First-principles data

Calculations on a (10-14) slab of CaVO2 [#166] with r2SCAN+U yield an Ead of CO on a metal(loid) cation of -1.17 eV.